calcium(001)/Hf-terminated aluminium diboride-structured hafnium diboride (0001) by r2SCAN+rVV10 -> interfacial cleavage energy 1.96 J/m^2, W_adh (upper limit 2 × metal surface energy) 1.10 J/m^2, θc 0 °, interfacial distance 2.96 Å
I4/mcm CuAl2(110) on R-3m PtCoO2(0001) by r2SCAN+rVV10 -> work of separation (WoS) 6.62 J/m^2, shortest interfacial contact distance 2.48 Å, Φ(CuAl₂) − Φ(PtCoO₂) -0.70 eV
rhombohedral indium monoselenide (0001)/magnesium oxide (100) by r2SCAN+rVV10 -> work of separation (WoS) 0.29 J/m^2, shortest interfacial contact distance 3.21 Å, interface dipole 0.29 eV
iridium(111)/BaO-terminated cubic perovskite-structured barium zirconate (001) by r2SCAN+rVV10 (remark: this method failed a lab check: a work of adhesion's change between two substrates) -> interfacial cleavage energy 0.86 J/m^2, W_adh (upper limit 2 × metal surface energy) 0.86 J/m^2, θc 135 °